tetragonal zinc cadmium selenocyanate (No. 82)
functional: r2SCAN
mean Bader basin volume (Cd): 21.3 Å³
mean Bader basin volume (Zn): 11.4 Å³
mean Bader basin volume (C): 11.9 Å³
mean Bader basin volume (N): 21.0 Å³
mean Bader basin volume (Se): 35.5 Å³